DFT results

RbCuF₆ (R3̄m, #166) by PET-MAD-S 1.6 (machine-learned potential) => Voigt–Reuss–Hill shear modulus 6.75 GPa, Young's modulus E in the Hill approximation 18.26 GPa, stiffness matrix element C11 36.03 GPa, stiffness matrix element C12 19.32 GPa, stiffness matrix element C13 8.87 GPa, stiffness matrix element C33 40.63 GPa